{"formula": "La5TlSe3S", "sg": "No. 8", "xc": "PET-MAD-S 1.6 (machine-learned potential)", "V/N [Å³ per atom]": 28.9}